{"compound": "Ga dangling bond with two As and one O back-bond near the Al2O3/cation-terminated In0.5Ga0.5As(001) interface", "system": "0.5 Å into the In0.5Ga0.5As from interface 1, the upper cation-terminated (001) face of In0.5Ga0.5As against Al2O3, total charge 0, reaction: among the atoms of Ga• + NH3, a step that breaks N-H and forms Ga-H and Al-O", "method": "r2SCAN+rVV10", "remark": "one path at one site in one model; a more direct path may be much lower; not checked against measurements", "apparent activation energy relative to the separated neutral dangling bond and gas-phase NH3 [eV]": 0.79}
{"compound": "aqueous cleavage of the Si-Si bond of SiH(OSiH3)2-SiH3 (a cluster model of silicon's native oxide) by acid hydrolysis with H3O⁺", "system": "3 extra explicit H2O, [etchant] = 1 M, direct route, no adduct", "method": "ωB97M-V/C-PCM//B3LYP-D4", "remark": "this method missed its lab check; the change with temperature is unreliable; probably too high, as the hydronium must stay beside the bond", "log10 of the Eyring rate constant per bond (s⁻¹) at 80 °C and 1 M etchant": -13.8, "log10 of the Eyring rate constant per bond (s⁻¹) at 160 °C and 1 M etchant": -10.8}
{"compound": "hafnium zirconate", "space_group": "Pc, no. 7", "system": "N replacing O (N_O), at an O site coordinated by 2 Hf and 1 Zr (mean distance 2.11 Å), magnetic moment 1 μB in charge state +2 and 0 μB in charge state +1, metastable configuration in charge state +2", "method": "HSE", "mass-weighted structural difference ΔQ = (Σ m_i ΔR_i²)^½ between charge states +2 and +1 [amu^½ Å]": 2.95, "peak atomic displacement for the +2/+1 charge-state pair [Å]": 0.24}
{"compound": "outward diffusion of N at the Al-terminated Al3Ta(110) surface", "system": "the most weakly bound atom of an adsorbed layer of 4.3 N atoms/nm² (3 per cell), with the others left on the surface, from its most stable site up to 2.15 Å deep to that on the surface", "method": "rev-vdW-DF2", "remark": "not checked against measurements", "overall classical barrier height (ZPE excluded) [eV]": 1.04, "ΔZPE‡ [eV]": -0.03, "frequency factor at 300 °C [s⁻¹]": 8.6e+12}